Calculated properties

r2SCAN gives In2Al2PAs3 (Cmm2) an electron band mass of 0.11 m_e.
PBEsol predicts that a (11-20)-oriented surface of trigonal Cd1 Co2 F6 (No. 162) (10.3 Å thick film) has a net magnetic moment μ of 0.67 Bohr magnetons per atom.
PBEsol predicts that neutral antisite Ag on the Ga sublattice in monoclinic Ag1 Ga1 O8 Se2 (No. 12) (calculated in a cell of 48 atoms) (remark: doubtful: the moment doesn't fit the electron count, so bands are partly filled on this k-mesh) has a total spin moment ms of the cell of 1.529 μ_B and a highest spin magnetic moment among all atomic sites of 0.435 μ_B.
HSE06 gives the (010) surface of Au4GeBi2 (P21/m) (9.2 Å film) a work function φ of 4.59 eV.
r2SCAN gives Ag substituting for Cu in Co2PtCu2 (C2/m) (1 in 14) (remark: doubtful: the cells may differ in a second way, such as a distortion that only some of them made, so their differences needn't come from the stated change) a lattice parameter a of 4.408 Å, a lattice parameter b of 13.15 Å, a c of 2.682 Å, an average distance from the dopant site to its 12 nearest neighbors of 2.697 Å and a lattice volume change on a per-atom basis of 1.616 %.
BEEF-vdW gives the (010) surface of Mo2P3As (Cm) (4.7 Å film) a DOS near EF (about ±0.2 eV) of 0.667 states/eV per atom.
HSE06 predicts that Zn substituting for Pd (11-fold site) in Ca2Pd6Ga (C2/m) (1 in 24) has an energy of substitution of -0.08 eV.
HSE06 predicts that Sn3Pb3O8 (Pm) has an onset energy of strong light absorption (abs. coeff. 10/μm) of 2.232 eV, a reflectance R at λ = 589 nm of 21.95 %, a real part of the complex refractive index at 589 nm of 2.730, an imaginary refractive index (589 nm) of 0.280, a real part of the complex refractive index at 193 nm of 2.337 and an imaginary refractive index (193 nm) of 1.311.
rVV10 predicts that monoclinic Hf2 Se4 Te2 Ti1 (No. 8) has a DOS near EF (about ±0.2 eV) of 0.282 states/eV per atom.
PBEsol predicts that Mo at the Ta position in trigonal Ge2 Ta1 (No. 153) (1 out of 9) has an energy of substitution of 0.43 eV.
HSE06 gives a (11-20)-oriented surface of rhombohedral Ag1 Al7 (No. 166) (5.7 Å thick film) (remark: doubtful: it includes the strain energy of another functional's geometry) a surface energy per unit area of 0.95 J/m2.
r2SCAN predicts that Ru substituting for Fe in FeCo2NiB4 (Pm) (1 in 4) has an energy of substitution of 0.05 eV.